PBEsol predicts that a (100) thin film of MoIr₈ (~8 Å thick ({110} of the parent cubic lattice), outermost Ir replaced by Pt) has a density of states within about 0.2 eV of the Fermi level of 1.123 states/eV per atom.